Simulation summary

When delafossite silver indium oxide (R3̄m) (-3% strain along [112̄0], no Poisson relaxation) is calculated with PET-OMat-S+D3(BJ) (machine-learned potential), the minimum optical phonon frequency ω_min at the Γ point (imaginary modes negative) is 74.42 cm⁻¹.

When Nb1 O4 Tl1 (Pnc2) (keeping the InNbO₄ lattice) is calculated with r²SCAN, the mean NN distance is 1.927 angstrom and the average of the 6 shortest interatomic distances from the Tl site is 2.215 angstrom.

We ran GGA-PBEsol on Ti₂ZnN MAX phase (+2.4% strain along [11̄00], no Poisson relaxation) and found that its N(E) within ~0.2 eV of EF is 0.503 states/eV per atom, its strain energy is 6.794 meV per atom and its applied uniaxial stress (σ > 0 for tension) is 7.090 GPa.

When B2 C1 S1 (I4̄2d) is calculated with r²SCAN, the static dielectric constant is 8.9.